Computed values

According to LDA, rhombohedral Sn2GeSi (R3m, rhombohedral) has a volume of 27.4 Å³ per atom. According to vdW-DF3-opt2, trigonal Mg2NaCsSb2 (P-3m1, trigonal) has a volume of 31.8 Å³ per atom. At the HISS level, tetragonal SnCd4Se5 (I4/mmm, tetragonal) (+2% uniaxial strain along [110]) shows a volume of 23.8 Å³ per atom. At the MACE-MPA-0 (machine-learned potential) level, tetragonal In3La (I4/mmm, tetragonal) shows a volume of 28.1 Å³ per atom. At the GFN1-xTB (tight binding) level, trigonal SnSi3 (P-3m1, trigonal) (at 3 GPa) shows a volume of 23.2 Å³ per atom. According to vdW-DF-cx, orthorhombic AlWNb (Imma, orthorhombic) has a volume of 16.5 Å³ per atom. According to PET-OMat-S (machine-learned potential), tetragonal Ni2TiP2 (I4/mmm, tetragonal) has a volume of 12.3 Å³ per atom. At the PBEsol level, triclinic Rb2Sb2STe2Se (P1, triclinic) shows a volume of 37.2 Å³ per atom.